First-principles data

With PET-OMAD-S (machine-learned potential), we obtain for In$_2$SSb [No. 123] a bulk elastic modulus of 59 GPa.
With PET-OMAD-S (machine-learned potential), we obtain for HfSeTe [No. 216] a bulk elastic modulus of 36 GPa.
With r2SCAN, we obtain for OS$_3$Si$_2$ [No. 5] a bulk elastic modulus of 33 GPa.
With MACE-MPA-0 (machine-learned potential), we obtain for CoInSi [No. 11] a bulk elastic modulus of 101 GPa.
With PBEsol, we obtain for Ag$_2$AsLiSe$_3$Te [No. 1] a bulk elastic modulus of 25 GPa.
With PBEsol, we obtain for BiO$_4$Sc [No. 65] a bulk elastic modulus of 159 GPa.
Calculations on Ag$_2$CdSiTe$_4$ [No. 121] with PET-MAD-S 1.6+D3(BJ) (machine-learned potential) yield a bulk elastic modulus of 47 GPa.
Calculations on BaInPtSn$_2$ [No. 44] with PBEsol yield a bulk elastic modulus of 67 GPa.
Calculations on BiF$_6$Y [No. 225] with SevenNet-l3i5 (machine-learned potential) yield a bulk elastic modulus of 62 GPa.
Calculations on AgAl$_2$AuTi$_2$ [No. 187] with PBEsol yield a bulk elastic modulus of 133 GPa.
Calculations on Nb6As5P [P-62m] with MACE-MPA-0 (machine-learned potential) yield a bulk elastic modulus of 164 GPa.
Calculations on GeSiSn$_2$ [No. 160] with GFN1-xTB (tight binding) yield a bulk elastic modulus of 65 GPa.
Calculations on S$_5$SeSn$_6$ [No. 164] with PBEsol yield a bulk elastic modulus of 61 GPa.
With PET-OMAD-S (machine-learned potential), we obtain for Cu$_3$NaSSe [No. 156] a bulk elastic modulus of 20 GPa.
With PBEsol, we obtain for CdFe$_2$PSi [No. 107] a bulk elastic modulus of 167 GPa.
With PET-OMAD-S (machine-learned potential), we obtain for chalcopyrite AgSe$_2$Tl [No. 122] a bulk elastic modulus of 48 GPa.
With PBEsol, we obtain for CuScO2 [C2/m] a bulk elastic modulus of 149 GPa.
Calculations on GaIr$_2$Nb [No. 139] with MACE-MPA-0 (machine-learned potential) yield a bulk elastic modulus of 246 GPa.
Calculations on IrMoNiZn [No. 119] with PBEsol yield a bulk elastic modulus of 254 GPa.
Calculations on C$_4$HfWZr$_2$ [No. 47] with PBEsol yield a bulk elastic modulus of 276 GPa.
With PET-OMat-S (machine-learned potential), we obtain for Al2In2P2AsSb [P1] a bulk elastic modulus of 58 GPa.
With GFN1-xTB (tight binding), we obtain for Ga2AlBAs4 [P-42m] a bulk elastic modulus of 72 GPa.
With rVV10, we obtain for LaIn2SbTe6 [Pm] a bulk elastic modulus of 29 GPa.
With PET-OMAD-S (machine-learned potential), we obtain for In2Ga4Sb5P [Cm] a bulk elastic modulus of 49 GPa.